{"compound": "baddeleyite-type HfO2", "system": "B replacing Hf, charge 0, spin 1/2, about C1 symmetry, nucleus: Hf with 7 O at 2.03 to 2.25 Å, 4.22 Å from the atom with the most spin", "method": "PBEsol on HSE06 geometries", "remark": "the isotropic part lacks core polarization", "isotropic hyperfine coupling constant of ¹⁷⁷Hf [MHz]": 25.9, "axial part (A∥ − A_iso)/2 of the ¹⁷⁷Hf hyperfine tensor [MHz]": 5.83}